Computed values

When Sr3MnN3 (space group Cmcm) is calculated with r2SCAN shifted to the HSE06 gap, the refractive index at 589 nm (along a) is 2.72, the refractive index at 589 nm (along b) is 2.82 and the refractive index at 589 nm (along c) is 2.96.
We ran r2SCAN+U+rVV10 shifted to the HSE06 gap on K2VBr4 (space group Cmmm) and found that its refractive index at 589 nm (along a) is 1.66, its refractive index at 589 nm (along b) is 1.67 and its refractive index at 589 nm (along c) is 1.69.
When CsTl₂Sc₃F₁₂ (space group R3̄m) is calculated with r2SCAN shifted to the HSE06 gap, the refractive index at 589 nm (across c) is 1.57 and the refractive index at 589 nm (along c) is 1.60.
We ran r2SCAN+rVV10 shifted to the HSE06 gap on Li₃YBr₄Cl₂ (space group C2) and found that its refractive index at 589 nm (at 44° from c) is 1.83, its refractive index at 589 nm (along b) is 1.84 and its refractive index at 589 nm (at 23° from a) is 1.86.
When NaTiO₂ (space group C2/m) is calculated with r2SCAN+U shifted to the HSE06 gap, the refractive index at 589 nm (nearly perpendicular to the ab plane) is 1.90, the refractive index at 589 nm (at 8° from a) is 2.14 and the refractive index at 589 nm (along b) is 2.27.
When C₃H₅N₃O₈ (space group Cmc2₁) is calculated with r2SCAN+rVV10 shifted to the HSE06 gap, the refractive index at 589 nm (along a) is 1.69, the refractive index at 589 nm (along b) is 1.71 and the refractive index at 589 nm (along c) is 1.59.
We ran r2SCAN shifted to the HSE06 gap on La₂Fe₂O₃S₂ (space group I4/mmm) and found that its refractive index at 589 nm (across c) is 2.43 and its refractive index at 589 nm (along c) is 2.23.
We ran r2SCAN+U shifted to the HSE06 gap on CrO(PO₄) (space group Cc) and found that its refractive index at 589 nm (at 25° from a) is 1.89, its refractive index at 589 nm (at 35° from c) is 1.95 and its refractive index at 589 nm (along b) is 1.97.
We ran r2SCAN shifted to the HSE06 gap on GaRhO3 (space group R-3) and found that its refractive index at 589 nm (across c) is 2.47 and its refractive index at 589 nm (along c) is 2.55.
We ran r2SCAN shifted to the HSE06 gap on CuWO₃F₂ (space group P2₁/m) and found that its refractive index at 589 nm (at 35° from c) is 1.87, its refractive index at 589 nm (at 19° from a) is 1.92 and its refractive index at 589 nm (along b) is 1.96.
We ran r2SCAN shifted to the HSE06 gap on CsGaO₂ (space group Pbca) and found that its refractive index at 589 nm (along a) is 1.81, its refractive index at 589 nm (along b) is 1.80 and its refractive index at 589 nm (along c) is 1.81.
We ran r2SCAN+rVV10 shifted to the HSE06 gap on Cs₂HgBrCl₃ (space group Immm) and found that its refractive index at 589 nm (along a) is 1.87, its refractive index at 589 nm (along b) is 1.94 and its refractive index at 589 nm (along c) is 1.85.
When hafnium selenite (Hf(SeO₃)₂) (space group P2₁/c) is calculated with r2SCAN shifted to the HSE06 gap, the refractive index at 589 nm (at 9° from c) is 1.77, the refractive index at 589 nm (along b) is 1.90 and the refractive index at 589 nm (nearly perpendicular to the bc plane) is 1.93.
We ran r2SCAN+rVV10 shifted to the HSE06 gap on K₂SnI₄ (space group Cmmm) and found that its refractive index at 589 nm (along a) is 2.09, its refractive index at 589 nm (along b) is 2.12 and its refractive index at 589 nm (along c) is 2.18.
We ran r2SCAN+U shifted to the HSE06 gap on Mn₁₂O₇F₁₇ (space group P1) and found that its refractive index at 589 nm (at 41° from b) is 1.86, its refractive index at 589 nm (at 22° from a) is 1.89 and its refractive index at 589 nm (at 48° from c) is 2.50.
We ran r2SCAN+rVV10 shifted to the HSE06 gap on C₅H₅CuN₃O₆ (space group C2/c) and found that its refractive index at 589 nm (nearly perpendicular to the bc plane) is 1.62, its refractive index at 589 nm (at 3° from c) is 1.78 and its refractive index at 589 nm (along b) is 1.84.